DFT results

| Crystal | Space group | System | Functional | Remark | Result |
|---|---|---|---|---|---|
| InP | F-43m, #216 | γ-line for a rigid shift of 1/2[1-10] on the (111) plane, in the shuffle set, under 3% tensile strain along the plane's normal, counting the work against that constant stress | HSE06 on r²SCAN geometries | not checked against measurements; the cell has little or no gap | unstable stacking fault energy γ_usf with relaxation only normal to the slip plane 1069 mJ/m² |
| Cl_Si in MoSi2(112) (tetragonal phase, Si termination, depth 0.5 Å) | - | Cl relaxes off the site | rev-vdW-DF2 | this method missed its lab check on pure metals | substitution energy of Cl for Si (Cl referenced to gas-phase HCl minus ½ H2, Si to solid Si) -0.33 eV; solute segregation energy (zero at the corresponding site 4.4 Å deep, negative where this site is more stable) -3.85 eV |
| the reaction CH3CH2CH2* → CH3CH2CH* + H* on Si-terminated TiSi(210) (axes b < c < a) | - | - | RPBE//rev-vdW-DF2 | not checked against measurements | energy of reaction with all species adsorbed separately -0.10 eV |
| CH3N(CH)CH3* dissociation to CH3N(C)CH3* + H* on the CoAl(110) surface exposing both Al and Co | - | - | rev-vdW-DF2 | not checked against measurements | energy of reaction with all species adsorbed separately -1.17 eV |